First-principles data

DFT-PBE predicts that a (010)-oriented surface of Pt2GeSi (space group P21/m, no. 11) (thickness t = 5.5 Å) has a mean nearest-neighbour (NN) spacing of 2.430 Å, a slab thickness d between the centres of the outermost atoms of 3.834 Å and a minimum atomic pair distance r_min of 2.384 Å.

DFT-PBE gives the (100) surface of ZrCuSiAs (space group P4/nmm) (5.5 Å film) a mean nearest-neighbour (NN) spacing of 2.544 Å, a slab thickness d between the centres of the outermost atoms of 4.057 Å and a minimum atomic pair distance r_min of 2.436 Å.

DFT-PBEsol predicts that the (10-10) surface of 1T-NiTe2 (space group P-3m1) (6.6 Å film) has a mean nearest-neighbour (NN) spacing of 2.493 Å, a slab thickness d between the centres of the outermost atoms of 5.207 Å and a minimum atomic pair distance r_min of 2.489 Å.

DFT-PBEsol gives a freestanding sheet of GeSi3H (outermost H replaced by Br) a mean nearest-neighbour (NN) spacing of 2.322 Å, an out-of-plane distance between the outermost atoms of 14.99 Å and a distance from a substituent to the closest unsubstituted atom of the slab of 2.224 Å.

DFT-PBEsol gives a (11-20)-cut slab of LuB2 (lutetium diboride) (roughly 10 Å in thickness, outermost Lu sites occupied by Zr) a mean nearest-neighbour (NN) spacing of 2.032 Å, an out-of-plane distance between the outermost atoms of 8.078 Å and a distance from a substituent to the closest unsubstituted atom of the slab of 2.591 Å.

DFT-PBEsol predicts that a (010)-oriented surface of Ta2O5 (tantala) (space group Pmmn, no. 59) (thickness t = 13.0 Å) has a mean nearest-neighbour (NN) spacing of 1.929 Å, a slab thickness d between the centres of the outermost atoms of 10.99 Å and a minimum atomic pair distance r_min of 1.879 Å.

DFT-PBE gives the (010) surface of Ga2Al3 (space group C2/m) (5.9 Å film) a mean nearest-neighbour (NN) spacing of 2.821 Å, a slab thickness d between the centres of the outermost atoms of 4.603 Å and a minimum atomic pair distance r_min of 2.788 Å.

DFT-PBEsol predicts that a (100)-oriented surface of Zr4CAs4 (space group I4/mmm, no. 139) (thickness t = 9.3 Å) has a mean nearest-neighbour (NN) spacing of 2.448 Å, a slab thickness d between the centres of the outermost atoms of 7.896 Å and a minimum atomic pair distance r_min of 2.035 Å.

DFT-PBEsol gives a (11-20)-oriented surface of MgSiN2 (magnesium silicon nitride) (space group P3m1, no. 156) (thickness t = 9.3 Å) a mean nearest-neighbour (NN) spacing of 1.769 Å, a slab thickness d between the centres of the outermost atoms of 8.377 Å and a minimum atomic pair distance r_min of 1.632 Å.

DFT (r2SCAN) predicts that a (101)-oriented surface of θ-Al2Cu (space group I4/mcm, no. 140) (thickness t = 5.6 Å) has a mean nearest-neighbour (NN) spacing of 2.460 Å, a slab thickness d between the centres of the outermost atoms of 4.218 Å and a minimum atomic pair distance r_min of 2.407 Å.

DFT (r2SCAN) gives a (010)-oriented surface of In5NP3As (space group Imm2, no. 44) (thickness t = 4.1 Å) a mean nearest-neighbour (NN) spacing of 2.383 Å, a slab thickness d between the centres of the outermost atoms of 6.018 Å and a minimum atomic pair distance r_min of 2.060 Å.

DFT-PBEsol predicts that a (110)-oriented surface of Mg2CeLa (space group Fm-3m, no. 225) (thickness t = 5.4 Å) has a mean nearest-neighbour (NN) spacing of 3.167 Å, a slab thickness d between the centres of the outermost atoms of 3.662 Å and a minimum atomic pair distance r_min of 3.120 Å.